Relaxed structures from a DFT study of the ligand transfer F* + In(CH3)3 → CH3* + InF(CH3)2, which hands CH3 to a top Hf atom (originally bonded to 6 F) on HfF4(100)

They can include metastable forms and reference structures, such as a clean host or a free molecule. Learned potentials proposed many of the starting structures, and made any amorphous part.

A slab (C3F128H9Hf32In), relaxed in r2SCAN+rVV10 with the first 54 atoms held:
173
Lattice="12.5099 0 0 -3.1301 12.1119 0 0 0 30" pbc="T T F"
F 6.862 3.337 6
F -0.847 4.198 6.009
F -0.958 9.393 6
F 3.844 10.254 6.009
F 12.185 1.041 6.611
F 3.534 3.062 6.595
F 4.365 7.097 6.611
F 8.224 9.118 6.595
F 9.27 5.714 6.898
F 1.45 11.769 6.898
F 7.005 0.626 7.086
F -0.815 6.682 7.086
F 9.272 3.13 7.294
F 1.452 9.186 7.294
Hf 7.364 2.529 7.61
Hf 10.753 4.718 7.566
Hf -0.456 8.585 7.61
Hf 2.933 10.774 7.566
F 1.586 2.205 8.095
F 6.276 8.261 8.095
F 4.196 5.037 8.199
F 8.885 11.093 8.199
F 5.468 2.561 8.308
F 10.158 8.617 8.308
F 11.482 2.902 8.389
F 3.661 8.958 8.389
Hf -0.117 1.059 8.47
Hf 3.429 3.119 8.461
Hf 4.573 7.115 8.47
Hf 8.118 9.175 8.461
F 7.421 4.031 8.985
F -0.319 5.206 9.028
F -0.399 10.087 8.985
F 4.371 11.262 9.028
F 1.973 4.347 9.243
F 6.662 10.404 9.243
F 10.512 0.708 9.254
F 3.602 1.217 9.28
F 8.157 1.512 9.276
F 6.129 6.044 9.302
F 2.691 6.764 9.254
F 8.292 7.274 9.28
F 0.337 7.568 9.277
F -1.691 12.1 9.302
F 9.638 5.04 9.384
F 1.818 11.096 9.384
F 0.243 1.979 10.409
F 4.248 3.604 10.396
Hf 7.881 5.522 10.368
Hf 1.084 5.927 10.354
F 4.932 8.034 10.409
F 8.938 9.661 10.396
Hf 0.06 11.578 10.368
Hf 5.774 11.983 10.354
F 7.152 0.312 11.405
F 6.283 4.602 11.412
F 2.779 5.4 11.415
F -0.664 6.363 11.409
F -1.532 10.655 11.411
F 7.47 11.456 11.411
F 4.665 0.39 11.502
F 2.29 0.925 11.52
F 9.434 1.507 11.526
F 8.658 3.913 11.465
F 0.612 4.203 11.455
F 9.352 6.451 11.502
F 6.978 6.98 11.52
F 1.62 7.567 11.52
F 0.845 9.973 11.469
F 5.3 10.26 11.454
F 0.006 0.391 12.342
Hf 0.915 2.273 12.334
Hf 4.385 4.428 12.313
F 4.69 6.448 12.348
Hf 5.605 8.327 12.334
Hf 9.076 10.484 12.309
F 2.783 3.085 12.37
F 7.474 9.141 12.367
F 5.166 2.571 12.737
F 11.425 2.573 12.708
F 3.603 8.632 12.712
F 9.857 8.629 12.732
Hf 5.963 0.711 13.107
F 7.551 2.071 13.103
Hf 9.432 2.872 13.131
F 10.335 4.756 13.062
Hf 10.651 6.769 13.11
F -0.267 8.122 13.088
Hf 1.61 8.922 13.129
F 2.512 10.81 13.088
F 0.895 3.613 13.941
F 5.701 4.763 13.92
F -0.217 5.778 13.936
F 5.59 9.663 13.935
F -2.117 10.82 13.921
F 4.494 11.833 13.906
F 4.008 0.522 13.981
F 9.741 0.998 14.041
F 1.599 1.221 14.038
F 8.092 4.188 14.023
F 3.176 4.915 13.976
F 8.711 6.579 13.996
F 1.915 7.042 14.03
F 6.296 7.272 14.034
F 0.269 10.23 14.031
F 7.868 10.982 13.962
F 6.076 1.409 15.039
F 10.2 3.224 15.042
F -1.737 7.506 15.031
Hf 1.426 5.266 15.08
Hf 7.154 5.688 15.092
F 2.371 9.257 15.055
Hf 6.123 11.322 15.068
Hf -0.665 11.748 15.088
F 7.04 9.739 16.029
F 8.301 0.759 16.147
F 2.332 3.679 16.059
F 0.491 6.845 16.149
F 4.515 10.479 16.137
F 6.746 3.908 16.177
F -0.161 4.436 16.174
F 8.897 5.222 16.21
F 5.381 5.993 16.169
F -1.063 9.987 16.197
F 1.104 11.279 16.188
F -2.44 12.059 16.166
F 10.58 0.029 16.45
F 2.816 1.163 16.421
F 7.496 7.229 16.417
F 2.761 6.078 16.456
Hf 6.879 2.006 16.975
Hf 10.458 4.123 16.983
Hf -0.948 8.075 16.976
F 9.549 8.496 17.045
Hf 2.646 10.169 16.967
F 11.508 2.29 17.129
F 4.868 2.426 17.055
F 3.693 8.336 17.122
F 8.797 2.891 17.233
F 10.88 6.139 17.342
F 0.982 8.969 17.275
F 6.199 0.061 17.37
Hf 12.011 0.462 17.832
Hf 4.196 6.51 17.837
Hf 2.927 2.685 17.882
Hf 7.605 8.752 17.871
F 8.778 10.577 18.148
F 4.104 4.513 18.153
F 1.251 1.293 18.355
F 5.941 7.347 18.356
F 1.604 3.883 18.55
F 6.254 9.96 18.468
F 6.849 2.225 18.831
F 10.535 4.035 18.848
F -0.999 8.288 18.831
F 2.787 10.063 18.854
F 11.085 0.745 19.431
F 3.654 1.92 19.432
F 3.243 6.8 19.419
F 8.332 8.025 19.437
H 1.055 8.245 20.478
H 6.049 0.405 20.573
H 5.097 8.217 20.846
H 5.726 9.868 21.039
C 5.018 9.137 21.428
In 2.985 9.918 21.424
C 1.308 8.542 21.497
C 2.706 12.067 21.545
H 4.818 0.226 21.825
H 0.423 8.995 21.944
H 1.561 7.636 22.05
H 6.527 0.396 22.266
H 5.308 8.896 22.454

A slab (C3F128H9Hf32In), relaxed in r2SCAN+rVV10 with the first 54 atoms held:
173
Lattice="12.5099 0 0 -3.1301 12.1119 0 0 0 30" pbc="T T F"
F 6.862 3.337 6
F -0.847 4.198 6.009
F -0.958 9.393 6
F 3.844 10.254 6.009
F 12.185 1.041 6.611
F 3.534 3.062 6.595
F 4.365 7.097 6.611
F 8.224 9.118 6.595
F 9.27 5.714 6.898
F 1.45 11.769 6.898
F 7.005 0.626 7.086
F -0.815 6.682 7.086
F 9.272 3.13 7.294
F 1.452 9.186 7.294
Hf 7.364 2.529 7.61
Hf 10.753 4.718 7.566
Hf -0.456 8.585 7.61
Hf 2.933 10.774 7.566
F 1.586 2.205 8.095
F 6.276 8.261 8.095
F 4.196 5.037 8.199
F 8.885 11.093 8.199
F 5.468 2.561 8.308
F 10.158 8.617 8.308
F 11.482 2.902 8.389
F 3.661 8.958 8.389
Hf -0.117 1.059 8.47
Hf 3.429 3.119 8.461
Hf 4.573 7.115 8.47
Hf 8.118 9.175 8.461
F 7.421 4.031 8.985
F -0.319 5.206 9.028
F -0.399 10.087 8.985
F 4.371 11.262 9.028
F 1.973 4.347 9.243
F 6.662 10.404 9.243
F 10.512 0.708 9.254
F 3.602 1.217 9.28
F 8.157 1.512 9.276
F 6.129 6.044 9.302
F 2.691 6.764 9.254
F 8.292 7.274 9.28
F 0.337 7.568 9.277
F -1.691 12.1 9.302
F 9.638 5.04 9.384
F 1.818 11.096 9.384
F 0.243 1.979 10.409
F 4.248 3.604 10.396
Hf 7.881 5.522 10.368
Hf 1.084 5.927 10.354
F 4.932 8.034 10.409
F 8.938 9.661 10.396
Hf 0.06 11.578 10.368
Hf 5.774 11.983 10.354
F 7.152 0.31 11.404
F 6.283 4.601 11.411
F 2.776 5.399 11.421
F -0.666 6.371 11.406
F -1.533 10.656 11.411
F 7.468 11.455 11.414
F 4.661 0.391 11.505
F 2.288 0.924 11.52
F 9.439 1.51 11.521
F 8.661 3.918 11.467
F 0.609 4.205 11.458
F 9.353 6.45 11.501
F 6.976 6.977 11.52
F 1.616 7.565 11.52
F 0.846 9.967 11.457
F 5.3 10.26 11.454
F 0 0.392 12.343
Hf 0.914 2.272 12.335
Hf 4.385 4.427 12.313
F 4.688 6.446 12.349
Hf 5.605 8.327 12.333
Hf 9.075 10.484 12.31
F 2.782 3.085 12.366
F 7.474 9.138 12.364
F 5.166 2.572 12.733
F 11.426 2.577 12.714
F 3.605 8.631 12.709
F 9.859 8.629 12.737
Hf 5.965 0.714 13.107
F 7.553 2.073 13.087
Hf 9.433 2.87 13.132
F 10.335 4.757 13.074
Hf 10.652 6.768 13.109
F -0.264 8.125 13.11
Hf 1.613 8.926 13.126
F 2.521 10.812 13.073
F 0.902 3.605 13.95
F 5.705 4.761 13.918
F -0.2 5.773 13.909
F 5.587 9.666 13.937
F -2.123 10.824 13.917
F 4.488 11.839 13.916
F 4.028 0.537 13.998
F 9.739 0.992 14.03
F 1.605 1.218 14.033
F 8.092 4.183 14.026
F 3.18 4.893 13.993
F 8.702 6.581 13.983
F 1.929 7.037 14.024
F 6.292 7.275 14.033
F 0.271 10.263 13.987
F 7.864 10.966 13.967
F 6.098 1.439 15.032
F -1.74 7.459 15.038
F 2.347 9.26 15.046
F 10.187 3.215 15.05
Hf 1.423 5.274 15.073
Hf 7.157 5.691 15.087
Hf 6.117 11.321 15.069
Hf -0.66 11.743 15.08
F 2.278 3.687 16.113
F 0.487 6.837 16.144
F 7.009 9.741 16.06
F -1.055 9.953 16.136
F 4.511 10.493 16.145
F 8.322 0.769 16.158
F 6.758 3.921 16.186
F -0.181 4.454 16.163
F 8.913 5.235 16.204
F 5.378 5.996 16.155
F 1.08 11.271 16.203
F -2.42 12.04 16.176
F 10.611 0.027 16.414
F 2.82 1.176 16.407
F 7.49 7.226 16.414
F 2.762 6.078 16.45
Hf 6.889 2.011 16.971
F 4.868 2.448 17.027
Hf 10.459 4.127 16.987
Hf -0.954 8.076 16.98
F 9.538 8.502 16.992
Hf 2.638 10.169 16.983
F 11.517 2.294 17.106
F 3.707 8.339 17.095
F 6.188 0.081 17.344
F 8.796 2.903 17.255
F 0.978 8.947 17.271
F 10.885 6.147 17.396
Hf 12.009 0.464 17.823
Hf 4.203 6.518 17.824
Hf 2.96 2.668 17.872
Hf 7.626 8.745 17.872
F 4.105 4.515 18.142
F 8.797 10.576 18.145
F 1.237 1.334 18.333
F 5.947 7.343 18.358
F 6.298 9.93 18.555
F 1.673 3.874 18.675
F 6.816 2.235 18.827
F -1.077 8.454 18.805
F 2.766 10.077 18.845
F 10.567 4.006 18.851
F 10.942 0.723 19.334
F 3.684 1.798 19.367
F 3.232 6.853 19.385
F 8.373 7.958 19.402
H 0.738 6.731 19.906
H -0.776 5.85 20.242
C 0.199 6.129 20.641
H 4.101 3.977 20.847
H -0.489 2.355 20.941
H 1.137 1.638 21.116
In 1.377 4.384 21.145
C 0.469 2.433 21.454
H 0.037 6.766 21.512
C 3.51 4.539 21.574
H 3.849 5.574 21.584
H 0.288 2.27 22.519
H 3.72 4.095 22.549

A slab (C3F128H9Hf32In), relaxed in r2SCAN+rVV10 with the first 54 atoms held:
173
Lattice="12.5099 0 0 -3.1301 12.1119 0 0 0 30" pbc="T T F"
F 6.862 3.337 6
F -0.847 4.198 6.009
F -0.958 9.393 6
F 3.844 10.254 6.009
F 12.185 1.041 6.611
F 3.534 3.062 6.595
F 4.365 7.097 6.611
F 8.224 9.118 6.595
F 9.27 5.714 6.898
F 1.45 11.769 6.898
F 7.005 0.626 7.086
F -0.815 6.682 7.086
F 9.272 3.13 7.294
F 1.452 9.186 7.294
Hf 7.364 2.529 7.61
Hf 10.753 4.718 7.566
Hf -0.456 8.585 7.61
Hf 2.933 10.774 7.566
F 1.586 2.205 8.095
F 6.276 8.261 8.095
F 4.196 5.037 8.199
F 8.885 11.093 8.199
F 5.468 2.561 8.308
F 10.158 8.617 8.308
F 11.482 2.902 8.389
F 3.661 8.958 8.389
Hf -0.117 1.059 8.47
Hf 3.429 3.119 8.461
Hf 4.573 7.115 8.47
Hf 8.118 9.175 8.461
F 7.421 4.031 8.985
F -0.319 5.206 9.028
F -0.399 10.087 8.985
F 4.371 11.262 9.028
F 1.973 4.347 9.243
F 6.662 10.404 9.243
F 10.512 0.708 9.254
F 3.602 1.217 9.28
F 8.157 1.512 9.276
F 6.129 6.044 9.302
F 2.691 6.764 9.254
F 8.292 7.274 9.28
F 0.337 7.568 9.277
F -1.691 12.1 9.302
F 9.638 5.04 9.384
F 1.818 11.096 9.384
F 0.243 1.979 10.409
F 4.248 3.604 10.396
Hf 7.881 5.522 10.368
Hf 1.084 5.927 10.354
F 4.932 8.034 10.409
F 8.938 9.661 10.396
Hf 0.06 11.578 10.368
Hf 5.774 11.983 10.354
F 7.157 0.31 11.416
F 0.608 4.203 11.449
F 6.286 4.601 11.412
F 2.779 5.403 11.419
F -0.666 6.36 11.412
F -1.535 10.654 11.414
F 7.47 11.459 11.412
F 4.667 0.399 11.498
F 2.288 0.919 11.519
F 9.431 1.51 11.527
F 8.66 3.916 11.474
F 9.351 6.442 11.511
F 6.978 6.98 11.522
F 1.621 7.572 11.504
F 0.841 9.97 11.453
F 5.303 10.26 11.453
F 0.004 0.391 12.349
Hf 0.915 2.276 12.334
Hf 4.387 4.429 12.313
Hf 5.605 8.325 12.337
Hf 9.073 10.484 12.307
F 2.785 3.081 12.35
F 4.692 6.448 12.353
F 7.472 9.141 12.371
F 5.168 2.575 12.742
F 11.421 2.571 12.715
F 3.606 8.633 12.701
F 9.854 8.626 12.733
Hf 5.958 0.712 13.109
F 7.551 2.066 13.114
Hf 9.429 2.872 13.137
F 10.337 4.752 13.088
Hf 10.653 6.767 13.116
F -0.266 8.12 13.083
Hf 1.613 8.921 13.112
F 2.511 10.811 13.058
F 0.902 3.621 13.927
F 5.707 4.775 13.927
F -0.213 5.79 13.942
F 5.579 9.677 13.932
F -2.132 10.81 13.922
F 4.023 0.516 13.979
F 9.732 0.981 14.032
F 1.625 1.218 14.022
F 8.096 4.183 14.043
F 3.186 4.883 13.975
F 8.715 6.58 14.011
F 1.925 7.031 13.995
F 0.252 10.236 13.989
F 7.864 10.977 13.969
F 4.457 11.835 13.951
F 6.294 7.279 14.051
F -1.728 7.511 15.038
F 2.34 9.261 15.023
F 6.055 1.456 15.051
F 10.199 3.187 15.061
Hf 1.448 5.287 15.079
Hf 7.154 5.697 15.117
Hf 6.115 11.323 15.072
Hf -0.66 11.725 15.063
F 2.279 3.602 16.04
F 7.037 9.723 16.014
F 0.694 0.01 16.119
F 8.313 0.783 16.139
F 6.742 3.889 16.183
F -0.162 4.434 16.153
F 8.913 5.197 16.219
F 5.404 5.964 16.23
F 0.51 6.849 16.152
F -1.101 9.983 16.187
F 4.546 10.485 16.181
F 1.093 11.254 16.169
F 2.854 1.149 16.39
F 2.809 6.027 16.385
F 7.517 7.206 16.449
F 7.457 12.108 16.48
Hf 6.873 1.999 16.962
Hf 10.474 4.105 16.983
Hf -0.939 8.064 16.976
Hf 2.645 10.134 16.979
F 3.598 8.339 17.085
F 9.55 8.439 17.063
F 11.543 2.27 17.166
F 4.85 2.422 17.169
F 6.196 0.073 17.336
F 8.795 2.881 17.267
F 10.906 6.117 17.348
F 0.936 8.983 17.274
Hf 12.054 0.422 17.829
Hf 2.813 2.66 17.804
Hf 4.265 6.5 17.922
Hf 7.63 8.834 17.85
F 3.706 4.476 18.082
F 5.792 7.899 18.116
F 9.027 10.559 18.114
F 1.378 1.083 18.388
F 1.299 3.607 18.482
F 6.598 10.299 18.55
F 6.842 2.212 18.845
F -1.004 8.256 18.843
F 10.53 4.028 18.858
F 2.708 10.136 18.858
F 2.905 6.889 19.184
H 5.7 4.494 19.356
F 8.206 7.962 19.427
F 11.267 0.723 19.505
F 3.633 2.229 19.563
C 5.571 5.566 19.568
H 6.545 5.974 19.843
H 4.892 5.758 20.415
H 2.296 4.964 20.534
H 6.68 2.079 21.061
In 4.46 3.551 21.263
C 2.587 4.517 21.482
H 1.844 3.777 21.778
C 6.164 2.489 21.924
H 2.652 5.295 22.241
H 6.821 3.171 22.461
H 5.846 1.687 22.59

A slab (CF127H3Hf32), relaxed in r2SCAN+rVV10 with the first 54 atoms held:
163
Lattice="12.5099 0 0 -3.1301 12.1119 0 0 0 30" pbc="T T F"
F 6.862 3.337 6
F -0.847 4.198 6.009
F -0.958 9.393 6
F 3.844 10.254 6.009
F 12.185 1.041 6.611
F 3.534 3.062 6.595
F 4.365 7.097 6.611
F 8.224 9.118 6.595
F 9.27 5.714 6.898
F 1.45 11.769 6.898
F 7.005 0.626 7.086
F -0.815 6.682 7.086
F 9.272 3.13 7.294
F 1.452 9.186 7.294
Hf 7.364 2.529 7.61
Hf 10.753 4.718 7.566
Hf -0.456 8.585 7.61
Hf 2.933 10.774 7.566
F 1.586 2.205 8.095
F 6.276 8.261 8.095
F 4.196 5.037 8.199
F 8.885 11.093 8.199
F 5.468 2.561 8.308
F 10.158 8.617 8.308
F 11.482 2.902 8.389
F 3.661 8.958 8.389
Hf -0.117 1.059 8.47
Hf 3.429 3.119 8.461
Hf 4.573 7.115 8.47
Hf 8.118 9.175 8.461
F 7.421 4.031 8.985
F -0.319 5.206 9.028
F -0.399 10.087 8.985
F 4.371 11.262 9.028
F 1.973 4.347 9.243
F 6.662 10.404 9.243
F 10.512 0.708 9.254
F 3.602 1.217 9.28
F 8.157 1.512 9.276
F 6.129 6.044 9.302
F 2.691 6.764 9.254
F 8.292 7.274 9.28
F 0.337 7.568 9.277
F -1.691 12.1 9.302
F 9.638 5.04 9.384
F 1.818 11.096 9.384
F 0.243 1.979 10.409
F 4.248 3.604 10.396
Hf 7.881 5.522 10.368
Hf 1.084 5.927 10.354
F 4.932 8.034 10.409
F 8.938 9.661 10.396
Hf 0.06 11.578 10.368
Hf 5.774 11.983 10.354
F 7.156 0.322 11.41
F 8.665 3.903 11.448
F 6.286 4.599 11.41
F 2.777 5.397 11.416
F -0.667 6.361 11.404
F -1.533 10.657 11.41
F 7.468 11.456 11.415
F 4.668 0.392 11.498
F 2.29 0.925 11.52
F 9.432 1.507 11.527
F 0.61 4.202 11.454
F 9.348 6.446 11.507
F 6.977 6.978 11.522
F 1.622 7.566 11.522
F 0.843 9.977 11.475
F 5.298 10.261 11.456
F 0.005 0.389 12.34
Hf 0.915 2.273 12.334
Hf 4.385 4.428 12.312
F 4.687 6.448 12.341
Hf 5.604 8.326 12.334
Hf 9.075 10.484 12.308
F 2.786 3.083 12.373
F 7.472 9.14 12.366
F 5.17 2.569 12.741
F 11.427 2.568 12.716
F 3.604 8.634 12.713
F 9.859 8.631 12.723
Hf 5.961 0.708 13.111
F 7.553 2.07 13.141
Hf 9.432 2.874 13.124
F 10.352 4.754 13.054
Hf 10.654 6.772 13.107
F -0.266 8.126 13.072
Hf 1.611 8.924 13.136
F 2.507 10.812 13.09
F 0.897 3.62 13.936
F 5.694 4.765 13.913
F -0.215 5.788 13.938
F 5.592 9.654 13.946
F -2.113 10.818 13.918
F 4.498 11.822 13.898
F 3.99 0.515 13.964
F 9.75 0.989 14.033
F 1.591 1.226 14.037
F 8.101 4.234 13.955
F 3.173 4.918 13.975
F 8.736 6.603 14.01
F 1.911 7.047 14.036
F 6.29 7.263 14.036
F 7.871 10.968 13.972
F 0.268 10.216 14.056
F 10.163 3.221 15.046
F -1.715 7.533 15.026
F 6.054 1.355 15.052
Hf 1.426 5.269 15.078
Hf 7.162 5.682 15.083
F 2.383 9.26 15.057
Hf 6.118 11.324 15.066
Hf -0.67 11.751 15.087
F 8.303 0.77 16.134
F 2.32 3.689 16.065
F 6.796 3.826 16.077
F 7.02 9.748 16.058
F -0.175 4.429 16.158
F 8.878 5.206 16.222
F 5.464 5.888 16.224
F 0.492 6.825 16.166
F -1.079 10.006 16.218
F 4.516 10.484 16.16
F 1.097 11.3 16.195
F -2.451 12.076 16.152
F 2.81 1.178 16.413
F 2.777 6.096 16.44
F 7.512 7.248 16.391
F 10.575 0.031 16.453
Hf 6.881 1.999 16.978
F 4.871 2.435 17.049
Hf 10.455 4.118 16.987
Hf -0.942 8.077 16.968
Hf 2.631 10.191 16.983
F 11.513 2.29 17.128
F 9.561 8.498 17.061
F 3.651 8.353 17.194
F 0.965 8.969 17.236
F 8.809 2.88 17.277
F 10.866 6.139 17.32
F 6.206 0.074 17.388
Hf 12.014 0.46 17.828
Hf 4.182 6.528 17.849
Hf 2.927 2.692 17.874
Hf 7.613 8.746 17.866
F 4.062 4.514 18.127
F 8.791 10.577 18.146
F 5.938 7.375 18.325
F 1.259 1.272 18.36
F 6.293 9.947 18.548
F 1.575 3.856 18.559
F 6.831 2.259 18.833
F -0.958 8.234 18.835
F 10.567 4.051 18.853
F 2.669 10.106 18.858
F 11.084 0.748 19.426
F 3.662 1.942 19.432
F 8.338 7.986 19.424
H 2.232 6.342 19.763
C 3.258 6.733 19.788
H 3.209 7.783 20.099
H 3.78 6.174 20.572

A slab (C3F128H9Hf32In), relaxed in r2SCAN+rVV10 with the first 54 atoms held:
173
Lattice="12.5099 0 0 -3.1301 12.1119 0 0 0 30" pbc="T T F"
F 6.862 3.337 6
F -0.847 4.198 6.009
F -0.958 9.393 6
F 3.844 10.254 6.009
F 12.185 1.041 6.611
F 3.534 3.062 6.595
F 4.365 7.097 6.611
F 8.224 9.118 6.595
F 9.27 5.714 6.898
F 1.45 11.769 6.898
F 7.005 0.626 7.086
F -0.815 6.682 7.086
F 9.272 3.13 7.294
F 1.452 9.186 7.294
Hf 7.364 2.529 7.61
Hf 10.753 4.718 7.566
Hf -0.456 8.585 7.61
Hf 2.933 10.774 7.566
F 1.586 2.205 8.095
F 6.276 8.261 8.095
F 4.196 5.037 8.199
F 8.885 11.093 8.199
F 5.468 2.561 8.308
F 10.158 8.617 8.308
F 11.482 2.902 8.389
F 3.661 8.958 8.389
Hf -0.117 1.059 8.47
Hf 3.429 3.119 8.461
Hf 4.573 7.115 8.47
Hf 8.118 9.175 8.461
F 7.421 4.031 8.985
F -0.319 5.206 9.028
F -0.399 10.087 8.985
F 4.371 11.262 9.028
F 1.973 4.347 9.243
F 6.662 10.404 9.243
F 10.512 0.708 9.254
F 3.602 1.217 9.28
F 8.157 1.512 9.276
F 6.129 6.044 9.302
F 2.691 6.764 9.254
F 8.292 7.274 9.28
F 0.337 7.568 9.277
F -1.691 12.1 9.302
F 9.638 5.04 9.384
F 1.818 11.096 9.384
F 0.243 1.979 10.409
F 4.248 3.604 10.396
Hf 7.881 5.522 10.368
Hf 1.084 5.927 10.354
F 4.932 8.034 10.409
F 8.938 9.661 10.396
Hf 0.06 11.578 10.368
Hf 5.774 11.983 10.354
F 7.15 0.318 11.405
F 8.651 3.904 11.449
F 0.61 4.202 11.443
F 6.285 4.604 11.424
F 2.782 5.405 11.414
F -0.662 6.351 11.425
F -1.531 10.646 11.408
F 7.471 11.458 11.41
F 4.672 0.393 11.499
F 2.289 0.912 11.523
F 9.421 1.506 11.53
F 9.345 6.45 11.516
F 6.976 6.979 11.523
F 1.623 7.583 11.495
F 0.849 9.985 11.479
F 5.3 10.259 11.455
F 0.009 0.387 12.342
Hf 0.912 2.273 12.332
F 2.781 3.077 12.342
Hf 4.386 4.427 12.316
Hf 5.606 8.324 12.338
Hf 9.079 10.483 12.303
F 4.69 6.451 12.358
F 7.474 9.14 12.365
F 11.415 2.565 12.698
F 3.604 8.638 12.712
F 9.852 8.628 12.739
F 5.164 2.575 12.761
F 10.345 4.751 13.027
Hf 5.962 0.707 13.108
F 7.545 2.082 13.131
Hf 9.423 2.886 13.122
Hf 10.647 6.77 13.123
F -0.272 8.114 13.065
Hf 1.607 8.909 13.124
F 2.503 10.809 13.124
F 0.874 3.63 13.907
F 5.602 9.657 13.939
F -2.117 10.814 13.921
F 4.517 11.832 13.872
F 3.989 0.511 13.956
F 9.754 1.013 14.038
F 1.605 1.229 14.036
F 8.094 4.234 14.003
F 5.682 4.79 13.958
F 3.174 4.876 13.952
F -0.281 5.796 14.025
F 1.89 7.002 13.965
F 0.25 10.197 14.048
F 7.874 10.986 13.956
F 8.765 6.585 14.059
F 6.306 7.265 14.055
F 10.197 3.242 15.034
Hf 6.131 11.335 15.049
F 6.059 1.356 15.051
Hf 1.452 5.252 15.084
Hf 7.14 5.698 15.143
F -1.705 7.623 15.061
F 2.343 9.202 15.052
Hf -0.661 11.742 15.078
F 2.298 3.597 16.009
F 7.06 9.76 16.03
F 8.308 0.768 16.119
F 6.764 3.839 16.126
F 0.542 6.874 16.15
F 4.534 10.488 16.116
F 1.125 11.267 16.15
F -2.447 12.1 16.125
F -0.141 4.43 16.187
F 8.862 5.188 16.261
F 2.827 6.009 16.333
F -1.095 9.999 16.252
F 10.583 0.039 16.444
F 2.845 1.129 16.43
F 5.477 5.949 16.374
F 7.598 7.281 16.394
Hf 2.67 10.157 16.949
Hf 6.887 1.984 16.982
Hf 10.463 4.11 16.964
Hf -0.893 8.056 16.951
F 11.517 2.3 17.145
F 4.884 2.396 17.098
F 3.665 8.359 17.106
F 8.823 2.863 17.257
F 10.894 6.125 17.253
F 9.656 8.426 17.308
F 0.938 9.028 17.299
F 6.221 0.048 17.367
Hf 12.027 0.46 17.815
Hf 2.906 2.683 17.848
Hf 7.604 8.822 17.874
Hf 4.16 6.537 17.974
F 3.946 4.486 18.065
F 5.873 7.714 18.149
F 8.919 10.588 18.115
F 1.281 1.216 18.359
F 1.474 3.787 18.485
F 6.446 10.208 18.516
F 6.885 2.193 18.846
F 10.538 4.088 18.844
F 2.332 6.9 18.757
F 2.78 10.078 18.83
F -0.646 7.866 18.893
F 11.159 0.735 19.455
F 3.595 1.994 19.465
F 8.198 8.087 19.511
H -0.234 4.848 20.141
C 4.677 6.258 20.094
H 5.686 5.846 20.214
In 0.955 7.236 20.503
H 0.841 9.914 20.505
H 3.988 5.592 20.621
H 4.682 7.232 20.602
C 0.42 5.234 20.918
H 1.323 4.627 20.958
C 1.308 9.208 21.187
H 2.374 9.415 21.228
H -0.09 5.2 21.88
H 0.872 9.311 22.18
